Computed values

According to HSE06, a pair made of Zn on the Al site and Hf on the Al site (ZnAl–HfAl) in aluminium nitride (AlN) (charge -1, spin 1/2, about Cs symmetry, nucleus: Al with 4 N at 1.87 to 1.91 Å, 3.26 Å from the atom with the most spin) has a ²⁷Al C_Q of 3.46 MHz, a η_Q of 0.30, a Voronoi atomic spin population ρ of 0.011 electrons, a s contribution to the site's PAW-sphere spin magnetisation of 0.004 electrons, an integrated p spin density inside the atomic PAW sphere of 0.004 electrons and a N_d↑ − N_d↓ in the atom's PAW sphere of 0.001 electrons. According to r2SCAN on HSE06 geometries, a pair made of Si on the Al site and C on the O site (SiAl–CO) in α-aluminium oxide (charge +2, spin 1/2, about C1 symmetry, nucleus: Al with 5 O at 1.84 to 1.98 Å and 1 C at 2.09 Å, 2.09 Å from the atom with the most spin) has a ²⁷Al C_Q of -3.45 MHz and a Voronoi atomic spin population ρ of 0.025 electrons.